Simulation summary

rev-vdW-DF2 gives an ordered monolayer of the carboxylic acid C3H6O2 (R-COOH → RCOO* + ½ H2, R = ethyl) on clean Ir(111) (grafting density 5.24 molecules/nm², 1 per simulation cell) (remark: not checked against measurements) a work function of the unfunctionalized surface of 5.79 eV.